[SevenNet-0 (machine-learned potential)] ordered Sc0.5Ga0.5N (space group P3m1), Sn(Ga), substitution level 1/9: substitution energy = 0.81 eV
[r2SCAN+SOC] BaMg2AgZn (space group I4mm), Au substituting for Ag, 1 in 9: substitution energy = -1.13 eV
[DFT-LDA] chalcopyrite CuAlS2, Pb(Al), substitution level 1/8 (remark: doubtful: it includes the strain energy of another functional's geometry): substitution energy = 3.16 eV
[PET-OMat-S (machine-learned potential)] AgCrP2S6 (space group P2/c), Cd(Ag), substitution level 1/4 (remark: not the ground state; doubtful: it includes the strain energy of another functional's geometry): substitution energy = -0.84 eV